[r2SCAN+rVV10] BaCsPtRa [#156]: volume = 57.0 Å³/atom
[r2SCAN+rVV10] Cl₃KSn [#62]: volume = 27.5 Å³/atom